DFT results

formula	symmetry	system	theory	remark	substitution energy [eV]
In2PSb	P3m1	Ge substituting for P, 1 in 9	DFT-HSE06	-	0.98
SnSe	I4/m	Bi substituting for Sn, 1 in 12	DFT (LDA)	doubtful: it includes the strain energy of another functional's geometry	0.68
monoclinic Nb2 S5 Te3 W2	Pm	vanadium atom occupying a Nb lattice site (4-fold site), 1/4 substitution	rVV10	-	0.49
η-Ti$_{4}$Ni$_{2}$O	-	Mn$_\text{Ni}$, 1/8 substitution	DFT-HSE06	doubtful	1.47